monoclinic calcium hafnate in No. 12 was studied in GGA-PBEsol, where its formation energy equals -3.3 eV/atom. Experimentally, CaHfO3 (Pnma) has a formation enthalpy of -433 kcal/mol, or -3.755 eV/atom (298 K).

orthorhombic SnRhIrMn in No. 47 was studied in MS-B86bl (remark: not the ground state), where its formation energy equals -0.4 eV/atom.

Within HSE, monoclinic NbBiCa2O6 in No. 12 is found to have a formation energy of -2.5 eV/atom.

tetragonal Au2MgSc in No. 123 was studied in MS-B86bl, where its formation energy equals -0.8 eV/atom.

Within DFT-LDA, hexagonal SnHf4C2As in No. 187 is found to have a formation energy of -1.0 eV/atom.

Within WC, orthorhombic ZnCu2SiSe2Te2 in No. 42 (remark: doubtful: it includes the strain energy of another functional's geometry) is found to have a formation energy of -0.2 eV/atom.

Within HSE, triclinic Pt3Co3Ru3V2Ta in No. 2 is found to have a formation energy of -0.2 eV/atom.

hexagonal AlCuNiZr in No. 187 was studied in PET-OMat-S (machine-learned potential), where its formation energy equals -0.5 eV/atom.